| crystal | space group | case | method | remark | result | measured |
|---|---|---|---|---|---|---|
| Ti5Ru6Sb | Immm | neutral titanium-site vacancy (V_Ti) (site 3 of 3), calculated in a cell of 24 atoms | r2SCAN+SOC | doubtful: the average over energy may be far from the value at the Fermi level itself, and can even change the other way | average DOS within approximately ±0.4 eV of the Fermi level 0.419 states/eV per atom | - |
| Sc4Co | I4/m | (101) surface, 5.9 Å film | PBEsol | - | average nearest-neighbour interatomic distance 2.476 Å; film thickness t from the outermost nuclear positions 4.536 Å; minimum distance between any two atoms 2.379 Å | - |
| Zr3CoNi2Al3 | - | thin (10-10)-oriented layer, with a thickness of about 12 Å, orientation given in the ordered crystal's own axes | HSE06 | - | computed bandgap energy 0.0 eV | - |
| Na2HgF4 | C2/m | (010) surface plane, t_film = 5.1 Å | BEEF-vdW | - | electron affinity 4.3 eV | - |
| NbRh | P4/mmm | - | OFR2 | - | average DOS within approximately ±0.4 eV of the Fermi level 0.883 states/eV per atom | - |
| Ca2Ir4ZnSi3 | P-4m2 | - | LDA | - | average DOS within approximately ±0.4 eV of the Fermi level 0.352 states/eV per atom | - |
| TaGaOCl4 | C2 | 2D form, thickness of 3 layers | LDA | - | ionization potential 7.1 eV | - |
| La6Ru2Zn | C2/m | - | PBEsol | - | average DOS within approximately ±0.4 eV of the Fermi level 0.980 states/eV per atom | - |
| YTi2Ir2 | I4/mmm | - | r2SCAN | - | lattice parameter a 4.231 Å; unit-cell parameter c 10.72 Å; crystallographic density Dx 9.851 g/cm³; average nearest-neighbour interatomic distance 2.680 Å; minimum distance between any two atoms 2.536 Å | - |
| C15 Au2Pb | - | - | PBEsol | - | computed gap between the highest occupied and lowest unoccupied levels 0.000 eV | - |
| SrScPd2Al | I-4m2 | - | PBEsol | - | average DOS within approximately ±0.4 eV of the Fermi level 0.707 states/eV per atom | - |
| CdO | I4/mcm | (101) surface plane, t_film = 8.0 Å | LDA | - | surface energy γ 0.8 J/m² | CdO (Fm-3m): mean surface energy = 0.5 J/m² (rough surface enthalpy from heat of dissolution of powder, heat of solution calorimetry) |
| TiS3 | P21/m | yttrium-for-titanium substitution (Y_Ti), 1 out of 8 | vdW-DF2 | doubtful: it includes the strain energy of another functional's geometry | substitution energy E_sub -0.8 eV | - |
| Sc6MnZnN2 | R32 | - | WC | doubtful: it includes the strain energy of another functional's geometry | ΔEf -1.0 eV/atom | - |
| AsSeCl | P3m1 | - | mTASK | - | electron effective mass 0.37 m₀ | - |
| TiSiO4 | F-43m | gallium-for-silicon substitution (Ga_Si), 1 out of 4 | PBEsol | - | net μ_spin per cell 1 μ_B; highest spin moment of any atom 0.070 μ_B | - |